GeAs2Te4 (R-3m) / r2SCAN+rVV10 / Debye mean of the sound speeds 2.25 km/s / highest sound speed in any direction 4.25 km/s / lowest sound speed in any direction 1.65 km/s / acoustic impedance of a polycrystal 22.1 MRayl / least lattice thermal conductivity at 300 K by Cahill's model 0.46 W/(m K)
AgZnVO4 (Pc) / PBEsol / Debye mean of the sound speeds 1.91 km/s / highest sound speed in any direction 4.59 km/s / lowest sound speed in any direction 1.33 km/s / acoustic impedance of a polycrystal 17.4 MRayl / least lattice thermal conductivity at 300 K by Cahill's model 0.63 W/(m K)
Ni3InH (P6_3/mmc) / r2SCAN (remark: metallic, and in good metals electrons carry most of the heat) / Debye mean of the sound speeds 3.13 km/s / highest sound speed in any direction 5.85 km/s / lowest sound speed in any direction 2.53 km/s / acoustic impedance of a polycrystal 50.5 MRayl / least lattice thermal conductivity at 300 K by Cahill's model 1.11 W/(m K)
LiAlO2 (lithium aluminate) (P6_3mc) / r2SCAN / Debye mean of the sound speeds 3.99 km/s / highest sound speed in any direction 11.07 km/s / lowest sound speed in any direction 1.88 km/s / acoustic impedance of a polycrystal 28.2 MRayl / least lattice thermal conductivity at 300 K by Cahill's model 1.63 W/(m K)
YPdPb (P-62m) / r2SCAN (remark: metallic, and in good metals electrons carry most of the heat) / Debye mean of the sound speeds 2.01 km/s / highest sound speed in any direction 3.98 km/s / lowest sound speed in any direction 1.24 km/s / acoustic impedance of a polycrystal 36.1 MRayl / least lattice thermal conductivity at 300 K by Cahill's model 0.48 W/(m K)
Ca2EuPt3P3 (P-62m) / PBE (remark: metallic, and in good metals electrons carry most of the heat) / Debye mean of the sound speeds 2.35 km/s / highest sound speed in any direction 4.80 km/s / lowest sound speed in any direction 2.03 km/s / acoustic impedance of a polycrystal 34.1 MRayl / least lattice thermal conductivity at 300 K by Cahill's model 0.59 W/(m K)
CdPoO3 (Cc) / PBEsol / Debye mean of the sound speeds 1.38 km/s / highest sound speed in any direction 4.38 km/s / lowest sound speed in any direction 0.51 km/s / acoustic impedance of a polycrystal 29.4 MRayl / least lattice thermal conductivity at 300 K by Cahill's model 0.55 W/(m K)
CoPS (cobalt phosphosulfide) (Pca2_1) / r2SCAN / Debye mean of the sound speeds 5.68 km/s / highest sound speed in any direction 8.81 km/s / lowest sound speed in any direction 4.75 km/s / acoustic impedance of a polycrystal 41.9 MRayl / least lattice thermal conductivity at 300 K by Cahill's model 1.39 W/(m K)
NaMoO2 (R-3m) / r2SCAN+U / Debye mean of the sound speeds 3.65 km/s / highest sound speed in any direction 6.24 km/s / lowest sound speed in any direction 2.93 km/s / acoustic impedance of a polycrystal 31.4 MRayl / least lattice thermal conductivity at 300 K by Cahill's model 1.14 W/(m K)